Computed values

1. orthorhombic Mg2TiO4 [Pbam, #55], bismuth at the titanium position, sublattice concentration 1/4: DFT-HSE06 computed energy gap between occupied and unoccupied states 0.000 eV
2. InGa5PSb5 [P3m1]: HSE03 computed energy gap between occupied and unoccupied states 0.000 eV
3. orthorhombic KCd2F5 [Immm, #71], sulfur at the fluorine position (3-fold site), sublattice concentration 1/20: PBEsol0 computed energy gap between occupied and unoccupied states 2.703 eV, net spin magnetisation per cell 1 μB, max. atomic spin moment ms 0.640 μB
4. Cs2IrF2Br4 [C2/m]: DFT-HSE06 computed energy gap between occupied and unoccupied states 1.699 eV, max. atomic spin moment ms 0.603 μB